Simulation summary

rev-vdW-DF2 predicts that the band of the Si-O stretch of OH bonded to Si (mixed with the bend of OH bonded to Si; motion of the slab's own bonds; the lower in wavenumber of 2 such; one mode per cell) at the reacting site before the step O-H* + (O)2MoCl3* → (O)3MoCl2* + HCl (earlier: MoCl5 binds at O-H and loses Cl as HCl, then the grafted group loses Cl as HCl to another O-H) on a-SiO2 with 4.1 surface OH sites per nm² (1.5 nm² cell) (remark: one small patch, and a learned potential made the glass) has a ⟨d⟩ of the stretching bonds of 1.646 angstrom.
r²SCAN+rVV10 predicts that the band of the antisymmetric N-H stretch of hydrogen-bonded NH2 bonded to Ru and Si (one mode per cell) at the reacting site after the step Ru(dmbd)(CO)3 → Ru(dmbd)(CO)2* + CO (dmbd = 2,3-dimethylbutadiene) on β-Si3N4(0001) with 6.0 NH2 and 6.0 NH per nm² (1.5 nm² cell) (remark: the product may have lower forms) has a ⟨d⟩ of the stretching bonds of 1.019 angstrom and a k_∥ (Cartesian, interatomic, along the bond) of 39.3 eV/Å².
rev-vdW-DF2 gives the band of the O-H stretch of OH bonded to Ga (one mode per cell) at the reacting site before the step O-H* + HfCl4 → O-HfCl3* + HCl on a-InGaZnO4 with 6.9 surface OH sites per nm² (1.2 nm² cell) (remark: one small patch, and a learned potential made the glass) a ⟨d⟩ of the stretching bonds of 0.973 angstrom.
rev-vdW-DF2 predicts that the band of the Si-N stretch of NH bonded to Mo and Si (mixed with the Mo-N stretch of NH bonded to Mo and Si; the higher in wavenumber of 2 such; one mode per cell) at the reacting site after the step N-H* + MoO2Cl2 → N-MoO2Cl* + HCl on Si(100)-(2×1) with coadsorbed NH2 and H (one pair per dimer, all NH2 along one edge of the dimer row) (1.2 nm² cell) (remark: the product may have lower forms) has a ⟨d⟩ of the stretching bonds of 1.786 angstrom.
DFT (PBEsol) predicts that the band of the symmetric C-H stretch of CH2 bonded to two C (one mode per cell) at the reacting site after the step O-H* + Si(nPr)Cl3 → O-Si(nPr)Cl2* + HCl on hydroxyl-covered (0001) face of alpha-Al2O3 with 15.3 bridged OH groups/nm² (1.4 nm² cell) (remark: the product may have lower forms) has a ⟨d⟩ of the stretching bonds of 1.105 angstrom.
DFT (PBEsol) gives the band of the Ir-H stretch of IrH bonded to 9 Ir (one mode per cell) at the reacting site after the step Pt(MeCp)Me3 → C9H15Pt* + H* (Pt(MeCp)Me3 dissociates at a C-H bond of the ring's methyl) on Ir(111) surface with a (2×2) overlayer of O in fcc hollows at 0.25 ML coverage (1.0 nm² cell) (remark: the product may have lower forms) a ⟨d⟩ of the stretching bonds of 1.599 angstrom.
DFT (PBEsol) gives the band of the antisymmetric C-H stretch of CH3 bonded to C (3 modes per cell) at the reacting site after the step AlMe2(OiPr) → AlMe(OiPr)* + Me* on adsorbate-free Ru(0001) (1.0 nm² cell) (remark: the product may have lower forms) a ⟨d⟩ of the stretching bonds of 1.103 angstrom.